DFT results

At the r2SCAN meta-GGA level, CuNi2Nb (#139) shows a ρ of 9.157 g cm⁻³, a nearest-neighbor distance averaged over all atoms of 2.581 Å, a cell length a of 3.730 Å, a c lattice constant of 7.137 Å and an average Nb-site bond length (12 nearest neighbors) of 2.600 Å. According to r2SCAN meta-GGA, ZnScBa (#123) has a ρ of 4.656 g cm⁻³, a nearest-neighbor distance averaged over all atoms of 3.174 Å, a cell length a of 3.568 Å, a c lattice constant of 13.87 Å and an average Sc-site bond length (5 nearest neighbors) of 2.950 Å. At the HSE06 hybrid DFT level, Cu2Sc2Sr3O5Te2 (#139) shows a ρ of 5.571 g cm⁻³, a nearest-neighbor distance averaged over all atoms of 2.350 Å, a cell length a of 4.152 Å, a c lattice constant of 28.18 Å and an average Te-site bond length (4 nearest neighbors) of 2.653 Å. At the r2SCAN meta-GGA level, ordered Mg0.875Hg0.125O (#166) shows a ρ of 5.252 g cm⁻³, a nearest-neighbor distance averaged over all atoms of 2.122 Å, a cell length a of 3.009 Å, a c lattice constant of 60.34 Å and an average Hg-site bond length (6 nearest neighbors) of 2.426 Å. According to r2SCAN meta-GGA, BiIn2SbO8 (#71) has a ρ of 7.436 g cm⁻³, a nearest-neighbor distance averaged over all atoms of 2.029 Å, a cell length a of 6.540 Å, a lattice parameter b of 6.719 Å, a c lattice constant of 6.997 Å and an average In-site bond length (6 nearest neighbors) of 2.150 Å. At the r2SCAN meta-GGA level, Rb2AsI5 (#107) shows a ρ of 3.887 g cm⁻³, a nearest-neighbor distance averaged over all atoms of 3.075 Å, a cell length a of 8.595 Å, a c lattice constant of 10.18 Å and an I-site bond distance averaged over the first neighbor shell of 2.823 Å. At the r2SCAN meta-GGA level, Al3NAs2 (#156) shows a ρ of 3.689 g cm⁻³, a nearest-neighbor distance averaged over all atoms of 2.185 Å, a cell length a of 3.721 Å, a c lattice constant of 18.38 Å and an Al-site bond distance averaged over the first neighbor shell of 2.282 Å. According to r2SCAN meta-GGA, MoNb2HfC4 (#10) has a ρ of 9.359 g cm⁻³, a nearest-neighbor distance averaged over all atoms of 2.231 Å, a cell length a of 5.489 Å, a lattice parameter b of 3.175 Å, a c lattice constant of 5.490 Å and a conventional unit cell angle β of 109.5 degrees.